DFT results

crystal; symmetry; functional; bulk elastic modulus [GPa]
Mn3FeIr2; #38; r2SCAN meta-GGA; 168
famatinite (Cu3SbS4); -; r2SCAN meta-GGA; 77
CuMnCrO4; Imma; r2SCAN+U; 177
BaWO3; Pm-3m; r2SCAN meta-GGA; 196
Fr2HgO2; #139; r2SCAN meta-GGA; 24
Mn2MoF7; #4; r2SCAN+U; 48
Cu3PdO4; #47; r2SCAN+U; 168
MoAl5; P6322; r2SCAN meta-GGA; 133
NiCr3O6; #146; r2SCAN+U; 227
CuOsO3; #12; r2SCAN+U; 86
LiAl(CO3)2; #148; r2SCAN meta-GGA; 88
La7Zr5Os3O28; #166; r2SCAN meta-GGA; 157
MnF3; #88; r2SCAN+U+rVV10; 48
NaBaFe3O6; #206; r2SCAN+U; 82
NaFeO2; #155; r2SCAN meta-GGA; 66
MnFeCoSi; #216; r2SCAN meta-GGA; 238